Computed values

## amorphous Ga2O3, O atom (bonded to 3 Ga; 3.12 Å from the defect) at interstitial H (charge +1; as a hydroxyl; nearest metals Ga at 2.5 Å, Ga at 2.5 Å, Ga at 2.7 Å, Ga at 2.9 Å and Ga at 3.1 Å)
HSE06 on r2SCAN geometries results
remark: such values missed their lab check; a learned potential made the glass
oxygen-17 quadrupolar coupling C_Q: 6.04 MHz

## amorphous In-Ga-Zn oxide (In:Ga:Zn = 3:2:1), O atom (bonded to 3 In; 3.24 Å from the defect) at an O vacancy holding two H (charge +2; as one H on metal and a hydroxyl; the missing O was bonded to 2 In and 1 Ga; nearest metals In at 2.0 Å, In at 2.1 Å, Ga at 2.8 Å, Ga at 3.0 Å and Ga at 3.4 Å)
r2SCAN results
remark: such values missed their lab check; a learned potential made the glass
oxygen-17 quadrupolar coupling C_Q: 3.90 MHz
ηQ: 0.21

## amorphous InGaZnO_x (In/Ga/Zn molar ratio 2/1/1), O atom (bonded to 2 In and 1 Ga at 1.90 to 2.07 Å), defect-free, quenched sample 8
HSE06 on r2SCAN geometries results
remark: such values missed their lab check; a learned potential made the glass
oxygen-17 quadrupolar coupling C_Q: 4.86 MHz

## amorphous In-Ga oxide (In:Ga = 1:5), O atom (bonded to 1 In and 2 Ga; 3.00 Å from the defect) at an O vacancy (charge +2; the missing O was bonded to 1 In and 2 Ga; nearest metals Ga at 2.2 Å, In at 2.3 Å, Ga at 2.7 Å, Ga at 2.9 Å and Ga at 3.3 Å)
r2SCAN results
remark: such values missed their lab check; a learned potential made the glass
oxygen-17 quadrupolar coupling C_Q: 5.91 MHz
ηQ: 0.72